Calculated properties

rhodium aluminide (Pm-3m), N atoms randomly occupying interstitial sites, c = 2.8/100 per lattice site; PBEsol; N(E_F) 0.31 states/(eV atom)
gas-phase reaction CHF3 → CF3 + H; RPBE//PBE0-D3(BJ) (remark: not checked against measurements); ΔH_rxn at 298 K 409.3 kJ/mol
cleavage of the Zr-O bond in Zr(OH)3-OSi(OH)3 (a model cluster for Zr silicate) by aqueous HF, extra explicit waters: 3, etchant: 1 M, path: new group binds to the metal first; PBE0-D3(BJ)/SMD//B3LYP-D4 (remark: this method missed its lab check; includes the metal's uptake of water; the metal may hold too few waters; forms with a further bridge, which can be much lower, were left out); free energy of the pre-reaction complex with respect to the isolated reactants at 25 °C -35.5 kJ/mol; first transition-state free energy referenced to the reactants at infinite separation (zirconium–fluorine bond formation, 25 °C) 4.0 kJ/mol; ΔG(INT1) at 25 °C relative to separated reactants (scissile bond intact, incoming non-water ligand coordinated to the metal) -69.0 kJ/mol; ΔG(separated reactants → TS2) at 25 °C with 2 H transfers in TS2 -24.3 kJ/mol; relative Gibbs energy ΔG of INT2 (bond uncleaved, incoming non-water group bound to the metal, 25 °C, separated reactants as zero) -31.4 kJ/mol; free energy at 25 °C of the third activated complex (cleavage of the Zr-O bond) with the separated reactants taken as zero -20.4 kJ/mol
amorphous HfO2 with 6.7 OH per nm², HfCl4 adsorbed on a full inhibitor layer of (dimethylamino)trimethylsilane (bound by SiMe3(NMe2) + H* → SiC3H9* + C2H7N; 2.5 per nm²), less one molecule per cell,, 1.19 nm² cell, gas at 10 Pa; transition-state theory on r2SCAN+rVV10 (remark: not checked against measurements; one patch of a glass that a learned potential made; with estimated vibrations); log10 of the fractional coverage of physisorbed or chemisorbed intact molecules in equilibrium with the gas at 250 °C, not counting reactions 0.0
amorphous indium-zinc oxide (1:3 In:Zn), O atom (bonded to 1 In and 3 Zn; 3.28 Å from the defect) at an O vacancy holding two H (charge 0; as two H on metals; the missing O was bonded to 1 In and 3 Zn; nearest metals Zn at 2.1 Å, Zn at 2.1 Å, Zn at 2.3 Å, In at 2.3 Å and Zn at 3.2 Å); r2SCAN (remark: not checked against measurements; a learned potential made the glass; with the core hole its sign may differ); initial-state chemical shift of the O 1s binding energy from its mean in the defect-free film 0.22 eV; initial-state O 1s core-level shift (CLS) from the same atom's binding energy in the pristine structure 0.07 eV
isolated neutral Zr–Pd diatomic system, lowest-energy state found, separate α and β spatial orbitals; scalar-relativistic LDA (remark: unlike r2SCAN's); number of unpaired electrons (n_α − n_β) at r = 0.45 Å 2; number of unpaired electrons (n_α − n_β) at r = 0.5 Å 2
a free-standing (001) film of 6 cation layers cut from polar orthorhombic (Pca21) ZrO2, polar axis c, with 4 H2O taken up on each face per 27 Å² cell, faces named by its polarization as cut; r2SCAN on r2SCAN+rVV10 geometries (remark: not checked against measurements; the film left that phase as it relaxed, and what it became depends on the search; some molecules are loosely bound and turn easily; sensitive to the arrangement of H); vacuum level difference between the polar faces (positive minus negative) -1.52 eV
bare C54-TiSi2(001), surface Ti atom (bonded to 8 Si, and to O of the adsorbate; level with the adsorbate-free surface's top heavy atom; one of 2 alike) beside intact adsorbed hexafluoroacetylacetone (enol), coverage 0.64 per nm²; r2SCAN on r2SCAN+rVV10 geometries (remark: the thin slab distorts; the surface is metastable, as it has a lower form); ground-state Bader charge of Ti 1.31 e; atoms-in-molecules (AIM) charge on Ti with the core vacancy present and its charge counted 0.92 e; range of initial-state Ti 2p3/2 core-level shifts among like atoms (max − min) 0.19 eV